Computed values

At the a search for hops corrected in HSE06 (with a learned potential, which alone relaxed some or all structures) level, PaSmO4 (Fd-3m) (ion: Cu, by: interstitial, directions: 1) shows a HSE06 migration barrier of interstitial Cu along the lowest-energy path of 2.79 eV.
According to r²SCAN, Nb3Ni5O12 (R3) has a volume per atom of 10.6 A^3/atom.
At the r²SCAN level, GaHg2CuS4 (I-42m) shows a magnetic moment of 0.00 μ_B/atom.
According to r²SCAN, CoCaB2 (Pnma) has a shear modulus G of 86 GPa and an elastic modulus of 208 GPa.
At the HSE level, CsNO2 (cesium nitrite) (P3_121) shows a calculated bandgap energy of 4.29 eV.
According to r2SCAN+rVV10, RbKPbSnBr2Cl4 (P21/m) has a magnetic moment of 0.00 μ_B/atom.
In the lab, Bi2O3 (P-421c) shows a band gap of 2.58 eV (β, tetragonal). According to HSE, β-bismuth(III) oxide has a calculated bandgap energy of 2.68 eV.
At the HSE level, wurtzite-derived cadmium germanium nitride shows a calculated lowest direct bandgap of 2.31 eV and a calculated SOC-corrected band gap of 2.31 eV.
At the r2SCAN+U level, high-pressure delta-vanadium(V) oxide (element: O) shows a formation energy of a surface O vacancy of 1.65 eV.
At the r2SCAN+rVV10 level, Nb2LiS4 (R-3m) shows an E_f of -1.40 eV/atom.
According to r²SCAN, the (001) face of C11b niobium disilicide has a surface energy γ of 1.71 J/m2.
At the GGA-PBEsol level, L21 SnHfPd2 shows an E_f of -0.73 eV/atom.